Computed values

Formula; Functional; Interfacial energy γ [J m-2]
Sn/AlGaAs₂ (001) contact; DFT-r2SCAN; 0.451
ErSi/InP (001) contact; DFT-r2SCAN; -0.244
ZrGe2 on Si(001); DFT-r2SCAN; 0.498
Pd/In₂AsP (001) contact; DFT-r2SCAN; -1.49